First-principles data

| compound | space group | system | method | remark | total-energy difference E − E_Cmmm [meV/atom] |
|---|---|---|---|---|---|
| tetragonal Pt₅Cu | P4/mmm, #123 | - | SevenNet-l3i5 (machine-learned potential) | - | -15.74 |
| tetragonal CrCo₅ | P4/mmm, #123 | - | DFT-PBEsol | doubtful | 14.16 |
| TiNi5 | P63/mmc | - | DFT (LDA) | doubtful: it includes the strain energy of another functional's geometry | 130.6 |
| tetragonal Ta₂O₅ | I4/mmm, #139 | - | TPSS | - | 130.2 |
| ZnNi5 | P-62m | - | DFT (LDA) | doubtful: it includes the strain energy of another functional's geometry | 20.92 |
| CuAu-I ordered In₀.₅Ga₀.₅As | - | - | WC | doubtful: it includes the strain energy of another functional's geometry | -387.8 |
| U3O8 | P-62m | started as Amm2 | optB86b-vdW+U | doubtful: it includes the strain energy of another functional's geometry | 66.28 |
| Mg5Y | C2/m | - | LAK | doubtful: it includes the strain energy of another functional's geometry | 31.04 |
| cubic NbSi | F4̄3m, #216 | - | MACE-MPA-0 (machine-learned potential) | - | 1114 |
| cubic TiIr₂ | Fd3̄m, #227 | - | DFT (LDA) | doubtful: it includes the strain energy of another functional's geometry | 449.5 |
| Zr2FeRh | Fm-3m | - | mBEEF | doubtful: it includes the strain energy of another functional's geometry | 10.19 |